{"compound": "ferroelectric orthorhombic hafnium(IV) oxide", "system": "V_O, charge +1, spin 1/2, on the O site with 3 Hf at a mean 2.10 Å, about C1 symmetry, nucleus: O with 4 Hf at 2.09 to 2.34 Å, 4.49 Å from the atom with the most spin", "method": "PBEsol on HSE06 geometries", "remark": "the electron may be partly the host's own; the sign means little, as η is near 1", "quadrupolar coupling constant χ of oxygen-17 [MHz]": 0.92}
{"compound": "(001)-oriented polar orthorhombic Hf₀.₅Zr₀.₅O₂ (space group Pca2_1) between short-circuited (110)-oriented tungsten electrodes", "system": "8-cation-plane ordered alloy film, W (bcc) strained to match, abrupt contacts, up-polarized single-domain state, P vs. cubic fluorite, top contact with 1/2 added O per terminal cation", "method": "r2SCAN+rVV10", "remark": "not checked against measurements", "top-interface CBO shift from the stoichiometric-interface value [eV]": -0.50}
{"compound": "wurtzite Ga₀.₇₅Sc₀.₂₅N doped with 16.7% Lu on the cation sites", "system": "fully relaxed, single Ga₂₈Sc₁₂Lu₈N₄₈ SQS", "method": "r2SCAN+rVV10", "theoretical density [g/cm3]": 6.193, "effective polar phonon frequency for E ⊥ c [cm⁻¹]": 521, "effective polar phonon frequency along the c axis [cm⁻¹]": 423}
{"compound": "InAl7N8", "space_group": "Cm", "system": "interstitial Ni, an ordered alloy", "method": "HSE06 hybrid DFT", "nearest-neighbour Ni–N distance, charge state +2 [Å]": 2.01, "nearest-neighbour Ni–N distance, charge state +1 [Å]": 1.85, "nearest-neighbour Ni–N distance, charge state 0 [Å]": 1.94}
{"compound": "process ZrHF(g) + e⁻ → ZrF(g) + H⁺(g) + 2e⁻", "method": "ωB97M-V//ωB97X-D3(BJ)", "remark": "not checked against measurements; a ground state's spin is unsure", "thermodynamic threshold energy at 0 K [eV]": 16.39}
{"compound": "Cu(111) (clean surface)", "system": "Cl atom (bonded to B) of intact adsorbed BCl2, at a coverage of 1.14/nm²", "method": "PBEsol ΔSCF on r2SCAN+rVV10 geometries", "remark": "its lab check passed, but had no case like this", "Cl 2p3/2 XPS peak position on a Fermi-referenced binding-energy scale calibrated with one measured line [eV]": 199.07}
{"compound": "adsorbed-state dissociation Ti(N(CH₃)₂)* → Ti* + N(CH₃)₂* on Ti₅Si₃(0001) terminated by both Si and Ti", "method": "rev-vdW-DF2", "remark": "this method puts whole depositions too far uphill; the program warned about an electronic state", "reaction energy E_rxn, non-interacting separate adsorbates [eV]": -0.06}
{"compound": "gas-phase dissociation Ta(NtBu)H⁻ → Ta(NtBu)⁻ + H", "method": "ωB97M-V//ωB97X-D3(BJ)", "remark": "not checked against measurements", "energy of dissociation at 0 K [eV]": 3.20}
{"compound": "reaction Ti(N(CH3)2)2* + H* → Ti(N(CH3)2)* + HN(CH3)2* on Al-terminated γ-TiAl(110)", "method": "optB88-vdW//rev-vdW-DF2", "remark": "the same calculation in rev-vdW-DF2 missed its lab check; the saddle is only one stage's, and another may be higher; DFT didn't follow the whole path", "E_act vs. separately adsorbed reactants [eV]": 1.73}
{"compound": "dimolybdenum nitride", "space_group": "I4₁/amd, tetragonal", "system": "randomly distributed substitutional Si on Mo sites, 3.1 defects per 100 lattice sites, i.e. 5% of the Mo sublattice", "method": "LDA on PBEsol geometries", "remark": "the perfect host distorts too; even the perfect host changes shape in PBEsol, so it may not keep this structure", "N(EF) [states/(eV atom)]": 0.57}
{"compound": "amorphous indium gallium zinc oxide with an atomic ratio of In:Ga:Zn = 3:1:1", "system": "Ga atom (bonded to 4 O at 1.85 to 1.89 Å), pristine structure from quench run 4", "method": "r2SCAN with semicore states", "remark": "such values missed their lab check; a learned potential made the glass", "⁷¹Ga quadrupolar coupling constant C_Q [MHz]": 29.9}
{"compound": "ZB GaN containing titanium dopants on 12.5% of cation sites and compensating cation vacancies at a site fraction of 4.17%", "system": "fully relaxed, single Ga₄₀Ti₆N₄₈ SQS", "method": "DFT-LDA", "remark": "not checked against measurements", "unit-cell parameter a [Å]": 4.470}
{"compound": "bare Pt(111) slab", "system": "reaction [C2H3O2]* + MoCl5 → Cl* + [C2H3O2]MoCl4* at a full inhibitor layer of acetic acid (bound by AcOH → C2H3O2* + ½ H2; 7.2 per nm²), 1.67 nm² surface unit cell", "method": "rev-vdW-DF2//r2SCAN+rVV10", "remark": "not checked against measurements; an unconfirmed saddle; the adsorbed precursor is ionized, so this holds only at about one per cell", "transition-state energy relative to the adsorbed state [eV]": 2.79}
{"compound": "gas-phase abstraction Ru(EtCp)(dmpd) + H → Ru(CH3C(CH2)CHC(CH2)CH2)(EtCp) + H2", "system": "dmpd: 2,4-dimethylpentadienyl", "method": "PBE0-D3(BJ)//ωB97X-D3(BJ)", "remark": "the same calculation in ωB97M-V missed its lab check on activation energies", "enthalpy barrier at 298 K with respect to the free reactants on the doublet potential energy surface [kJ/mol]": 12.9}
{"compound": "adsorbed atomic chlorine on (0001)-oriented Co bearing a complete hydrogen adlayer in fcc hollows", "system": "surface coverage 1.19 /nm²", "method": "vdW-DF2", "minimum Cl-Co distance between adsorbate Cl and surface Co [Å]": 2.51}
{"compound": "amorphous Si₃N₄ surface with 4.3 NH₂ nm⁻² and 4.3 NH nm⁻²", "system": "reaction NH2* + PhCOOH → C7H5O2* + NH3 (PhCOOH = benzoic acid), surface cell area 1.16 nm², p = 10 Pa", "method": "transition-state theory on rev-vdW-DF2//r2SCAN+rVV10", "remark": "this method missed its lab check on sticking probabilities; its edge-sharing tetrahedra may be unusually reactive; one patch of a glass that a learned potential made; the slab has a lower form", "log10(net TOF / s⁻¹) at 150 °C, without competing reactions": 0.2, "log10(net TOF / s⁻¹) at 250 °C, without competing reactions": -0.1, "log10(net TOF / s⁻¹) at 350 °C, without competing reactions": -0.3, "log10(net TOF / s⁻¹) at 450 °C, without competing reactions": -0.5}
{"compound": "indium gallium zinc oxide", "space_group": "P2/m, monoclinic", "system": "Mn_Ga, ordered cations, spin moment of 2 μB in the +2 charge state and 3 μB in the +1 charge state", "method": "r2SCAN meta-GGA", "remark": "one charge would lose its carrier to a band", "ΔQ in the one-dimensional configuration coordinate diagram (+2/+1) [amu^½ Å]": 2.35, "largest single-atom relaxation between charge states +2 and +1 [Å]": 0.15}
{"compound": "lithium–nickel neutral-atom pair in isolation", "system": "lowest electronic state found, relative to the separated-atom limit", "method": "scalar-relativistic PBE0", "remark": "not checked against measurements", "V(r = 0.3 Å) [eV]": 713.3, "V(r = 0.35 Å) [eV]": 480.3, "V(r = 0.4 Å) [eV]": 336.4, "V(r = 0.45 Å) [eV]": 243.6, "V(r = 0.5 Å) [eV]": 180.7, "V(r = 0.6 Å) [eV]": 102.8}
{"compound": "Mo(C₂H₅)F₃/Mo(110) adsorption system", "method": "rev-vdW-DF2", "remark": "this method missed its lab check", "E_f (vs. Mo(s), CH₄(g), HF(g), H₂(g)) [eV]": -2.05}
{"compound": "gas-phase reaction Hf(N(CH3)2)3Cp → HfH(N(CH3)2)2Cp + CH3NCH2", "method": "r2SCAN+rVV10//PBE0-D3(BJ)", "remark": "not checked against measurements", "ΔH_298K of reaction [kJ/mol]": 187.0}
{"compound": "fourth transition state in the aqueous cleavage of the Si-N bond of Si(NH2)3-NHSiF3 (a cluster model of silicon nitride) by HF with H3O⁺", "system": "3 further explicit waters, etchant at 1 mol/L, its parts already together, associative path; at this point: Si-F forms", "method": "B3LYP-D4/C-PCM", "Si(central)–N(leaving) bond length [Å]": 1.741, "magnitude of the imaginary vibrational frequency [cm⁻¹]": 121, "length of the partially formed Si-F bond [Å]": 2.643, "angle between the incoming and leaving groups at the reaction center [deg]": 176}
{"compound": "single Al vacancy on Al₂Lu(100) (C15 phase, Lu termination)", "system": "without reconstruction, thermodynamically most stable termination", "method": "r2SCAN meta-GGA", "remark": "not checked against measurements; its lowest form is Lu vacancy plus Lu on Al's site; uses lower magnetic states in which it wasn't relaxed; this ideal face wouldn't be stable in equilibrium", "E_form^eff (T = 300 °C, vs. bulk crystal at exact stoichiometry) [eV]": 0.32}
{"compound": "3C-SiC", "space_group": "F-43m", "system": "K on C's site, charge +3", "method": "r2SCAN + T-matrix", "remark": "not checked against measurements; the defect's scattering is probably a little low; a weak resonance can come from the cell's size", "resonance frequency for phonon scattering [THz]": 3.2}
{"compound": "SiN:H (amorphous, H content 20 at.%, model Si₄₄N₆₂H₂₆)", "system": "one N2 molecule, min.-energy site, 1 cell, d(center–nearest atom) = 2.23 Å in pristine glass, min. contact d(N···H) = 2.23 Å", "method": "PBE0-D3(BJ) on r2SCAN+rVV10 geometries", "remark": "not checked against measurements; the glass is a bond-switching model; for the intact gas, which may also react with the glass", "incorporation energy E_inc (free-gas reference, negative means bound) [eV]": 0.08}
{"compound": "gaseous AlH(OH2)", "system": "name: aquahydridoaluminium", "method": "ωB97X-D3(BJ)", "remark": "a structure keeps a stray imaginary mode", "Hirshfeld charge of the aluminum atom [e]": 0.02, "Hirshfeld charge q of the H atom bonded only to the central Al [e]": -0.24, "Hirshfeld charge on the aqua ligand [e]": 0.22}
{"compound": "amorphous indium gallium zinc oxide with an atomic ratio of In:Ga:Zn = 10:1:1", "system": "O atom (bonded to 2 In and 1 Ga; 3.81 Å from the defect) at an O vacancy holding one H (charge +1; as H on metal; the missing O was bonded to 3 In; nearest metals In at 1.9 Å, In at 2.2 Å, In at 2.8 Å, In at 3.3 Å and In at 3.6 Å)", "method": "LAK on r2SCAN geometries", "remark": "such values missed their lab check; a learned potential made the glass", "¹⁷O quadrupolar coupling constant C_Q [MHz]": 4.49}
{"compound": "O vacancy filled by one H in amorphous In-Ga-Zn oxide, In:Ga:Zn atomic ratio 1:3:6", "system": "EF at the CBM, chemical potentials referenced to ½O₂ and ½H₂", "method": "HISS", "remark": "a learned potential made the glass; not checked against measurements; some of its traps are shallow in r2SCAN, and may ionise in a larger cell", "site-to-site standard deviation of the formation energy in charge state -1 [eV]": 0.41}
{"compound": "amorphous TiO₂ film surface with an areal OH density of 4.1/nm²", "system": "reaction MoOF4 → MoOF3* + F*, 1.46 nm² surface unit cell", "method": "ωB97M-V//r2SCAN+rVV10", "remark": "not checked against measurements; one patch of a glass that a learned potential made", "E(adsorbed products) − E(separated reactants) [eV]": -1.36}
{"compound": "zinc-blende GaAs", "space_group": "F-43m", "system": "C on Ga's site", "method": "HSE06 hybrid DFT", "nearest-neighbour C–As distance, charge state +1 [Å]": 2.12, "off-centre displacement of the C atom at charge +1 [Å]": 0.04, "nearest-neighbour C–As distance, charge state 0 [Å]": 2.13, "off-centre displacement of the C atom at charge 0 [Å]": 0.02}
{"compound": "the Nb adatom on Al/Nb-terminated D022 Al3Nb(112)", "system": "ideal cut", "method": "RPBE + transition-state theory with r2SCAN vibrations", "remark": "the same calculation in r2SCAN missed its lab check on pure metals' adatoms; its lowest form is Nb on Al's site plus Al adatom; a lower path may exist; uses lower magnetic states in which it wasn't relaxed", "decimal logarithm of the defect diffusivity in cm²/s for surface migration across [111̄] at 300 °C": -15.4, "log₁₀ δD (surface mass transport, cm³/s, 100 °C, across [111̄], stoichiometric)": -55.7, "log₁₀ δD (surface mass transport, cm³/s, 300 °C, across [111̄], stoichiometric)": -39.6, "log₁₀ δD (surface mass transport, cm³/s, 400 °C, across [111̄], stoichiometric)": -35.2}
{"compound": "gaseous NiHI", "system": "name: hydridoiodonickel", "method": "PBE0-D3(BJ)//ωB97X-D3(BJ)", "remark": "not checked against measurements; probably a little low, as the bonds to iodine come out too short", "vertical electron affinity (VEA) [eV]": 2.34, "negative-ion vertical detachment energy [eV]": 2.69}
{"compound": "Al(CH₃)₂/W(110) adsorption system", "method": "RPBE//rev-vdW-DF2", "remark": "the same calculation in rev-vdW-DF2 missed its lab check; some starts fell apart, so it may be short-lived", "formation energy, ΔE_form, using solid Al, CH₄ gas and H₂ gas as references [eV]": 0.43}